Calculated properties

| Crystal | Case | Theory | Remark | Result |
|---|---|---|---|---|
| Cl-terminated Si(100)-(2×1) (one Cl per dimer atom) | Si atom (in SiH3; bonded to 3 H, and to Cl of the surface) of reacted Si2H6 (split into ClH3Si (with Cl from the slab, with no bond to the surface) and SiH3 (on Si)), 0.85 nm⁻² coverage | PBEsol ΔSCF on r2SCAN+rVV10 geometries | its lab check passed, but had no case like this; other products may be lower | core-level Si 2p3/2 binding energy (from the vacuum level of the adsorbate-free surface, calibrated to one measured line) 106.67 eV; core-level Si 2p3/2 binding-energy shift (relative to the substrate's own line) 1.66 eV |
| SiO2(101) (α-cristobalite, single SiOH: 4.9 nm⁻²) | surface Si atom (bonded to 3 O, and to O of the adsorbate; 1.4 Å below the adsorbate-free surface's top heavy atom) beside reacted atomic O (turned into HO2 (with OH from the slab, on Si)), 0.61 nm⁻² coverage | r2SCAN ΔSCF on r2SCAN+rVV10 geometries | its lab check passed, but had no case like this; other products may be lower | core-level Si 2p3/2 binding energy (from the vacuum level of the adsorbate-free surface, calibrated to one measured line) 108.66 eV; core-level Si 2p3/2 binding-energy shift (relative to the substrate's own line) 0.01 eV; initial-state part of the Si 2p3/2 shift (relative to the substrate's own line) -0.03 eV; final-state (screening) part of the Si 2p3/2 shift (relative to the substrate's own line) 0.04 eV |